At the r²SCAN level, a VMo<sub>4</sub>(0001) slab in R-3m (film 8.9 angstroms in thickness) shows a γ<sub>surf</sub> of 3.30 J/m2.
According to r²SCAN, a sheet of InGa3Se3S has an E<sub>vac</sub> − E<sub>CBM</sub> of 3.95 eV.
At the vdW-DF3-opt2 level, a Na<sub>Ba</sub> center in trigonal barium disilicide (16.7% Na-doped) shows a mean density of states in a window of roughly ±0.4 eV centred on E<sub>F</sub> of 0.290 states/eV per atom.
At the DFT-LDA level, a neutral V<sub>Ta</sub> center (14-fold site) in Ta<sub>3</sub>Cu<sub>2</sub> in I4/mmm (25-atom host supercell, Cu-rich regime) (remark: doubtful: it includes the strain energy of another functional's geometry) shows a formation energy of 3.81 eV.
According to GGA-PBEsol, a neutral Ba vacancy (next to 6 As and 8 Pd) in Ba2Pd3As3 in Immm (32-atom cell, from the pure elements) has a formation energy of 4.23 eV.
At the PET-OMat-S (machine-learned potential) level, substitutional molybdenum on the tin site (Mo_Sn) in Cu2HgSnTe4 in I-42m (1/4 substitution) shows a substitution energy E<sub>sub</sub> of 1.78 eV.
According to GGA-PBEsol, a CsAcS<sub>2</sub>(11-20) slab in R3m (film 8.8 angstroms in thickness) has an E<sub>vac</sub> − E<sub>CBM</sub> of 1.62 eV.
According to HSEsol, HfZr<sub>2</sub>Pt<sub>2</sub>NiAl<sub>3</sub> in Amm2 has a volume of 16.6 Å^3/atom.
According to PET-OMAD-S (machine-learned potential), Ba<sub>2</sub>SiGeTe<sub>6</sub> in P1 has a volume of 35.3 Å^3/atom.
At the PET-MAD-S 1.6 (machine-learned potential) level, Sc substituting for La in SrLaY2Co in P2/m (1 in 6) shows a substitution energy E<sub>sub</sub> of 0.28 eV.
At the HISS level, a 2D slab of scandium oxychloride (ScOCl) in Pmmn (3 ML) shows a calculated minimum direct band gap of 6.886 eV.
At the r²SCAN level, Sn<sub>3</sub>Se<sub>4</sub> in C2/m shows a ΔE<sub>f</sub> of -0.38 eV per atom.
At the HSE level, an In<sub>Tl</sub> center (site 1 of 2) in FrTl<sub>3</sub>I<sub>4</sub> in Cmmm (substituted fraction x = 1/12) shows a substitution energy E<sub>sub</sub> of 0.48 eV.
According to LDA (VWN), Sb substituting for Al in TiCu2Al in Fm-3m (1 in 8) has a mean density of states in a window of roughly ±0.4 eV centred on E<sub>F</sub> of 0.517 states/eV per atom.
At the SevenNet-0 (machine-learned potential) level, Ag<sub>5</sub>Cu<sub>4</sub> in P-3m1 shows a G<sub>Hill</sub> of 25.71 GPa, an E<sub>VRH</sub> of 71.25 GPa, an elastic constant C<sub>11</sub> of 159.7 GPa, an elastic constant C<sub>12</sub> of 96.67 GPa, an elastic constant C<sub>13</sub> of 73.57 GPa and an elastic constant C<sub>33</sub> of 136.3 GPa.
At the PET-OMat-S (machine-learned potential) level, a C<sub>N</sub> center (site 3 of 6) in ordered Zr<sub>0.5</sub>Ti<sub>0.5</sub>N in P4mm (substituted fraction x = 1/24) shows a substitution energy E<sub>sub</sub> of 1.76 eV.